Simulation summary

## Hf<sub>3</sub>Zr<sub>3</sub>TaN<sub>8</sub> (R-3m), neutral missing nitrogen atom (v<sub>N</sub>) (5-fold site), calculated in a cell of 30 atoms
GGA-PBEsol results
electronic density of states near the Fermi level (within about 0.4 eV): 0.285 states/eV per atom

## TiTaAl<sub>4</sub> (I-4m2), gallium dopant on an aluminum site (Ga<sub>Al</sub>) (next to 8 Al and 4 Ti), 1/16 substitution
r2SCAN+SOC results
electronic density of states near the Fermi level (within about 0.4 eV): 0.452 states/eV per atom

## Hf<sub>6</sub>PdCu (C2/m), silver dopant on a copper site (Ag<sub>Cu</sub>), 1/4 substitution
GGA-PBEsol results
electronic density of states near the Fermi level (within about 0.4 eV): 0.839 states/eV per atom

## Nb<sub>2</sub>Pd<sub>9</sub>Sb (P4/mmm), neutral palladium on the niobium site (Pd<sub>Nb</sub>), calculated in a cell of 24 atoms
r2SCAN+SOC results
electronic density of states near the Fermi level (within about 0.4 eV): 0.493 states/eV per atom

## Ag<sub>5</sub>Al (P4/mmm), neutral missing silver atom (v<sub>Ag</sub>) (site 2 of 3), calculated in a cell of 24 atoms
mBEEF results
electronic density of states near the Fermi level (within about 0.4 eV): 0.290 states/eV per atom

## AuCuIn (I4mm), tin dopant on an indium site (Sn<sub>In</sub>), dopant: Sn, 20%
LAK results
electronic density of states near the Fermi level (within about 0.4 eV): 0.284 states/eV per atom

## Sr2Ag4GaSn3 (C222)
r2SCAN+SOC results
electronic density of states near the Fermi level (within about 0.4 eV): 0.448 states/eV per atom

## Ta<sub>5</sub>Ti<sub>2</sub>C<sub>7</sub> (R-3m), silicon dopant on a carbon site (Si<sub>C</sub>) (site 1 of 4), dopant: Si, 14.3%
HSEsol results
electronic density of states near the Fermi level (within about 0.4 eV): 0.279 states/eV per atom

## Zr2GaSe3S (C2/m)
r²SCAN results
electronic density of states near the Fermi level (within about 0.4 eV): 0.327 states/eV per atom

## TiNb<sub>2</sub>Ga<sub>4</sub> (I4/mmm)
r²SCAN results
electronic density of states near the Fermi level (within about 0.4 eV): 0.381 states/eV per atom

## Nb3Br8, sheet
HSE results
remark: doubtful: the average over energy may be far from the value at the Fermi level itself, and can even change the other way
electronic density of states near the Fermi level (within about 0.4 eV): 0.254 states/eV per atom

## Ca2TiRh4As3 (P-4m2)
HSE results
electronic density of states near the Fermi level (within about 0.4 eV): 0.426 states/eV per atom

## TaNbC (P3m1), scandium dopant on a niobium site (Sc<sub>Nb</sub>) (site 4 of 5), dopant: Sc, 6.67%
GGA-PBEsol results
electronic density of states near the Fermi level (within about 0.4 eV): 0.444 states/eV per atom

## Ir<sub>3</sub>Pt (I4/mmm)
HISS results
electronic density of states near the Fermi level (within about 0.4 eV): 0.697 states/eV per atom

## Sr6N2OF3 (C2/m), neutral F vacancy (site 1 of 2), 36-atom cell
GGA-PBEsol results
electronic density of states near the Fermi level (within about 0.4 eV): 0.246 states/eV per atom

## Ti<sub>2</sub>RuZn (P4/mmm), neutral titanium on the ruthenium site (Ti<sub>Ru</sub>), calculated in a cell of 32 atoms
r²SCAN results
electronic density of states near the Fermi level (within about 0.4 eV): 0.669 states/eV per atom

## V<sub>8</sub>Pd (I4/mmm)
r²SCAN results
electronic density of states near the Fermi level (within about 0.4 eV): 1.081 states/eV per atom

## Nb3Au2 (I4/mmm), Cu substituting for Au, 1 in 10
r2SCAN-L results
electronic density of states near the Fermi level (within about 0.4 eV): 0.654 states/eV per atom

## MgAu<sub>7</sub>Al<sub>2</sub> (Fmmm)
OFR2 results
electronic density of states near the Fermi level (within about 0.4 eV): 0.292 states/eV per atom

## RhMnNi2Se8 (C2/m)
GGA-PBEsol results
remark: not the ground state
electronic density of states near the Fermi level (within about 0.4 eV): 0.471 states/eV per atom
spin polarisation in the vicinity of the Fermi level: -4.25 %
maximum site-projected spin moment: 3.231 μB

## HfRhNiZn (I-4m2)
r2SCAN+SOC results
electronic density of states near the Fermi level (within about 0.4 eV): 0.367 states/eV per atom

## A15 Ta<sub>3</sub>Au, sodium dopant on a gold site (Na<sub>Au</sub>), 1/8 substitution
LDA results
electronic density of states near the Fermi level (within about 0.4 eV): 1.087 states/eV per atom

## YScSb<sub>2</sub> (P-3m1)
r²SCAN results
remark: doubtful
electronic density of states near the Fermi level (within about 0.4 eV): 0.184 states/eV per atom

## Zr<sub>2</sub>TiMo<sub>3</sub>N<sub>6</sub> (P312), oxygen dopant on a nitrogen site (O<sub>N</sub>), 1/18 substitution
GGA-PBEsol results
electronic density of states near the Fermi level (within about 0.4 eV): 0.344 states/eV per atom